[r2SCAN] rhenium boride (Re3B4) [No. 194], (20-21) face: E_vac − E_F = 4.91 eV
[r²SCAN+rVV10] In [Pmmm]: surface energy weighted by Wulff facet area fractions = 0.43 J m-2, relative area of the most exposed facet family in the Wulff construction = 34 %, equilibrium crystal shape (ECS) flatness = 1.5, elongation of the equilibrium crystal shape = 1.12, formation energy of a 5 nm nanoparticle = 0.129 eV/atom; vs experiment: In (I4/mmm): mean surface energy 0.6 J/m²
[r²SCAN+rVV10] ScSbO4 [P2/c]: calculated E_g = 3.63 eV
[r²SCAN+rVV10] Ga3AsS3 [No. 9]: magnetization M = 0.00 μB per atom